| crystal | symmetry | case | theory | remark | N_p↑ − N_p↓ in the atom's PAW sphere [electrons] |
|---|---|---|---|---|---|
| α-quartz SiO2 | P3221 | B on Si's site next to interstitial H, charge -1, spin 1/2, about C1 symmetry, nucleus: O with 2 Si at 1.60 to 1.61 Å, 2.38 Å from the atom with the most spin | HSE | this charge is never the stable one | 0.014 |